| Formula | Symmetry | System | Method | Remark | Result |
|---|---|---|---|---|---|
| short-circuited TiN(111)/Hf0.5Zr0.5O2(001)/TiN(111) capacitor with a polar Pca2_1 film and Ti-terminated electrodes | - | 8 cation planes thick, ordered alloy, rock-salt TiN strained to fit the film, abrupt single-domain model, polarization counted from cubic fluorite, with 1/2 O removed for each outermost cation at its top interface, polarized away from the top interface | PBEsol on r²SCAN+rVV10 geometries | the same calculation in HSE06 missed its lab check; the film became distorted at an interface | conduction-band offset from the electrode Fermi level (P away from the interface) 0.87 eV; electron barrier Φe at the interface with positive bound polarization charge 0.43 eV; hole Schottky barrier height with polarization pointing away from the interface 3.14 eV; hole barrier height for polarization directed toward the interface 3.58 eV |
| tetragonal Ni2CaP2 | I4/mmm | monocrystalline, zero surface specularity, mean over crystallographic orientations | r²SCAN + a Boltzmann size-effect model | not checked against measurements; its bulk resistivity comes from a calculation that missed its lab check | resistivity of a 5 nm wide square wire at 295 K 40.7 micro-ohm cm; resistivity of a 10 nm wide square wire at 295 K 28.0 micro-ohm cm; resistivity of a 20 nm wide square wire at 295 K 21.4 micro-ohm cm; resistivity of a 50 nm wide square wire at 295 K 17.4 micro-ohm cm |